{"compound": "gaseous MnC16H40O8Sb2, the monomer of Mn2(C8H20O4Sb)4", "system": "from the crystal with space group P-1, 1 formula unit per primitive cell", "method": "rev-vdW-DF2", "dipole moment [D]": 0.60}